hexagonal TaSi$_{2}$ was studied in DFT (r2SCAN), where its absorptive part of the interband relative permittivity at 0.5 eV equals 43, its absorptive part of the interband relative permittivity at 0.75 eV equals 12, its absorptive part of the interband relative permittivity at 1 eV equals 8.5, its absorptive part of the interband relative permittivity at 1.25 eV equals 13, its absorptive part of the interband relative permittivity at 1.5 eV equals 19 and its absorptive part of the interband relative permittivity at 2 eV equals 15.
Within DFT (r2SCAN), PrPtSn [P-62m] is found to have an absorptive part of the interband relative permittivity at 0.5 eV of 19, an absorptive part of the interband relative permittivity at 0.75 eV of 11, an absorptive part of the interband relative permittivity at 1 eV of 23, an absorptive part of the interband relative permittivity at 1.25 eV of 27, an absorptive part of the interband relative permittivity at 1.5 eV of 28 and an absorptive part of the interband relative permittivity at 2 eV of 26.
VFe$_{4}$Ga [Cmmm] was studied in DFT (r2SCAN), where its absorptive part of the interband relative permittivity at 3 eV equals 23 and its absorptive part of the interband relative permittivity at 5 eV equals 7.2.
Au$_{4}$SnP$_{10}$ [R3m] was studied in DFT (r2SCAN), where its absorptive part of the interband relative permittivity at 0.5 eV equals 0.05, its absorptive part of the interband relative permittivity at 0.75 eV equals 0.27, its absorptive part of the interband relative permittivity at 1 eV equals 1.7, its absorptive part of the interband relative permittivity at 1.25 eV equals 6.3, its absorptive part of the interband relative permittivity at 1.5 eV equals 9.9 and its absorptive part of the interband relative permittivity at 2 eV equals 10.